HSE06 predicts that Sr$_{3}$La(BO$_{3}$)$_{3}$ in No. 148 has a volume of 14.0 Å³/atom.
r2SCAN gives Hf$_{3}$N$_{4}$ in No. 15 a formation energy of -1.83 eV/atom.
learned potential, on a structure that it relaxed and DFT didn't gives the (111) face of TiCuAl$_{2}$ in No. 123 an adsorption energy of CO by a learned potential, on a structure that it relaxed and DFT didn't of -1.35 eV.
r2SCAN gives PdAlSi in No. 216 a net magnetic moment of 0.00 μB/atom.
r2SCAN gives TiTa2Fe2CoAs3 in Imm2 a volume of 14.9 Å³/atom.
r2SCAN gives Al7IrW12O48 in P1 a density of 5.24 g/cm³, an energy above competing phases of 85 meV/atom and a cohesive energy of 6.32 eV/atom.
r2SCAN gives L21 Ru$_{2}$TiGe a formation energy of -0.76 eV/atom.
r2SCAN+rVV10 gives MnSn$_{5}$O$_{12}$ in No. 47 a bulk modulus of 216 GPa.
r2SCAN gives the neutral oxygen vacancy (Vac$_{\mathrm{O}}$) in La$_{2}$TaVO$_{6}$ in No. 14 a change of the net moment by a vacancy of 0.00 μB.
r2SCAN predicts that FeTiMo$_{15}$S$_{31}$ in No. 1 has a shear modulus of 28 GPa and a Young's modulus of 70 GPa.
r2SCAN predicts that CuBe$_{2}$AlS$_{4}$ in No. 7 has a formation energy of -1.07 eV/atom.
r2SCAN gives Sr$_{4}$La$_{5}$In$_{5}$Ta$_{2}$O$_{24}$ in No. 1 a formation energy of -2.97 eV/atom.
r2SCAN predicts that HfNb$_{2}$Al$_{2}$C$_{2}$ in No. 164 has a formation energy of -0.56 eV/atom.
r2SCAN predicts that LiOsO$_{4}$ in No. 65 has a formation energy of -1.28 eV/atom.
r2SCAN gives Fe6CoSb4 in P4/mmm a density of 7.37 g/cm³, an energy above competing phases of 230 meV/atom, a cohesive energy of 3.72 eV/atom and a states at Fermi level of 0.69 per eV per atom.
r2SCAN predicts that Ti$_{4}$Co$_{7}$Si$_{4}$ in No. 15 has a shear modulus of 111 GPa and a Young's modulus of 283 GPa.
r2SCAN+rVV10 predicts that cubic AlAs has a net magnetic moment of 0.00 μB/atom.
G₀W₀@r2SCAN (with r2SCAN's spin-orbit coupling added) gives Li$_{2}$GaAlO$_{4}$ in No. 10 a calculated least direct gap by G0W0 with spin-orbit coupling of 8.19 eV and a calculated excess of the least direct gap over the band gap by G0W0 with spin-orbit coupling of 0.11 eV.
r2SCAN+U predicts that Y$_{7}$GeW$_{8}$O$_{32}$ in No. 1 has a density of 7.43 g/cm³ and an energy above competing phases of 99 meV/atom.
r2SCAN predicts that BaPd in No. 194 has a bulk modulus of 41 GPa.
r2SCAN predicts that Nb$_{3}$CuC$_{2}$S$_{2}$ in No. 156 has a shear modulus of 105 GPa and a Young's modulus of 267 GPa.
r2SCAN gives Ca$_{2}$GaAlO$_{5}$ in No. 46 a binding energy of a hydrogen-like donor of 60.84 meV, an orbital radius of a hydrogen-like donor of 9.8 Å and a static permittivity that screens a point charge of 12.1.
r2SCAN+U predicts that the (112) face of Li$_{2}$NiCoO$_{4}$ in No. 2 (on: cation) has an adsorption energy of CO on a metal or metalloid ion of -0.26 eV, an adsorption energy of H2O on a metal or metalloid ion of -0.78 eV and an adsorption energy of CO on a metal or metalloid ion less that of H2O of 0.51 eV.
r2SCANh predicts that Sr$_{2}$GeVO$_{6}$ in No. 139 has a calculated least direct gap of 1.86 eV, a density of 5.87 g/cm³ and an energy above competing phases of 47 meV/atom.